the reactant complex of the gas-phase abstraction Ir(EtCp)(chd) + CH3 → Ir(cyclo[C(CH2CH2)CHCHCHCH])(chd) + CH4, doublet; chd: 1,3-cyclohexadiene
functional: ωB97X-D3(BJ)
ΔS(298 K, 1 bar) relative to separated reactants: -106.3 J/(mol K)
q_Hirshfeld (first reactant fragment): 0.00 e
α minus β electron population on the first reactant's atoms: 0.03

amorphous mixed oxide of indium, gallium and zinc in the atomic proportions 2:1:1, In atom (bonded to 7 O; to 6 O without the defect; 3.81 Å from the defect) at an O vacancy holding one H (charge +1; as H on metal; the missing O was bonded to 3 In and 1 Zn; nearest metals Zn at 1.9 Å, In at 2.2 Å, In at 2.4 Å, In at 2.6 Å and In at 3.5 Å)
functional: LAK on r2SCAN geometries
remark: such values missed their lab check, which had only other elements; a learned potential made the glass
indium-115 quadrupolar coupling C_Q: -78 MHz

Zr-substituted anatase TiO2 (4 Zr on Ti sites per 8 formula units), one quasi-random cell, stress-free, space group P21, the ideal anatase cell's axes a ≤ b
functional: DFT-LDA
remark: the same calculation in r2SCAN+rVV10 missed its lab check; functionals disagree on how polar it is
soft phonon frequency for polarization along a: 41 cm^-1
ω_soft (E ∥ b): 41 cm^-1
c-axis soft-mode frequency: 306 cm^-1
soft-mode fraction of the ionic dielectric constant along a: 0.21
soft-mode share of the b-axis lattice permittivity: 0.21
soft-mode fraction of the ionic dielectric constant along c: 0.10

ferroelectric LiTaO3 (R3c), Ga_Li center
functional: r2SCAN with HSE06 band edges
remark: the host's gap is unsure
(+2/0) CTL above the VBM: 5.03 eV
(+2/0) CTL below the CBM: 0.41 eV